Computed values

PET-OMat-S (machine-learned potential) predicts that RbLiWO4 [I-4] has a G_VRH of 12.45 GPa, a VRH-averaged elastic modulus E of 30.67 GPa, an elastic modulus C11 of 45.86 GPa, an elastic modulus C12 of 10.71 GPa, an elastic modulus C13 of 11.29 GPa and an elastic modulus C33 of 22.22 GPa. GGA-PBEsol gives Bi8PdRh3 [C2/m, #12] a G_VRH of 25.79 GPa, a VRH-averaged elastic modulus E of 67.81 GPa, a highest Γ-point phonon frequency of the simulation cell of 127.2 cm⁻¹, a Poisson's ratio (Voigt–Reuss–Hill average) of 0.315, a longitudinal sound velocity vl (polycrystalline) of 2.794 km/s and a polycrystalline transverse sound velocity of 1.453 km/s. PET-OMat-S (machine-learned potential) gives CuHg2GaS4 [I-4, #82] a G_VRH of 24.12 GPa, a VRH-averaged elastic modulus E of 63.85 GPa, an elastic modulus C11 of 80.44 GPa, an elastic modulus C12 of 51.46 GPa, an elastic modulus C13 of 50.56 GPa and an elastic modulus C33 of 77.08 GPa. PET-OMAD-S (machine-learned potential) gives SnHf2SiO8 [C2/m, #12] a G_VRH of 111.6 GPa, a VRH-averaged elastic modulus E of 285.6 GPa, a Poisson's ratio (Voigt–Reuss–Hill average) of 0.280, a longitudinal sound velocity vl (polycrystalline) of 6.810 km/s, a polycrystalline transverse sound velocity of 3.766 km/s and a ΘD (elastic) of 559.8 K. GGA-PBEsol predicts that Rb2AsCl5 [I4mm, #107] has a G_VRH of 6.86 GPa, a VRH-averaged elastic modulus E of 17.26 GPa, an elastic modulus C11 of 20.36 GPa, an elastic modulus C12 of 6.35 GPa and an elastic modulus C13 of 8.45 GPa. rVV10 gives Sc2STeSe [P2/m, #10] a G_VRH of 21.42 GPa, a VRH-averaged elastic modulus E of 53.68 GPa and a Poisson's ratio (Voigt–Reuss–Hill average) of 0.253. PET-OMat-S (machine-learned potential) gives Cs2CaBrClI2 [Immm, #71] a G_VRH of 5.83 GPa, a VRH-averaged elastic modulus E of 15.14 GPa, a highest Γ-point phonon frequency of the simulation cell of 220.8 cm⁻¹, an alloy formation enthalpy from the I4/mmm parent compounds Cs2CaCl2I2 and Cs2CaBr2I2 of 0.527 meV per atom, a Poisson's ratio (Voigt–Reuss–Hill average) of 0.298 and a longitudinal sound velocity vl (polycrystalline) of 2.379 km/s. SevenNet-0 (machine-learned potential) predicts that BaRuNiAs2 [I-4m2, #119] (remark: doubtful: it relaxed to a cell whose proportions differ from the given one's by over 8%) has a G_VRH of 20.51 GPa, a VRH-averaged elastic modulus E of 55.93 GPa, an elastic modulus C11 of 115.4 GPa, an elastic modulus C12 of 50.41 GPa, an elastic modulus C13 of 54.98 GPa and an elastic modulus C33 of 75.86 GPa.